First-principles data

Calculations on Sr₂AlTe₄ (#11) with PET-OMAD-S (machine-learned potential) yield a G_VRH of 15.43 GPa, an E_Hill of 39.66 GPa, a largest normal-mode wavenumber at the simulation cell's Brillouin-zone center of 343.1 1/cm, a Poisson's ratio ν_H in the Hill approximation of 0.285, a polycrystalline longitudinal sound velocity of 3.137 km s⁻¹ and a v_t (polycrystal) of 1.719 km s⁻¹.

With PBEsol, we obtain for Ba₃Hg₂P₄ (#12) a G_VRH of 28.39 GPa, an E_Hill of 71.77 GPa, a largest normal-mode wavenumber at the simulation cell's Brillouin-zone center of 414.9 1/cm, a Poisson's ratio ν_H in the Hill approximation of 0.264, a polycrystalline longitudinal sound velocity of 3.701 km s⁻¹ and a v_t (polycrystal) of 2.096 km s⁻¹.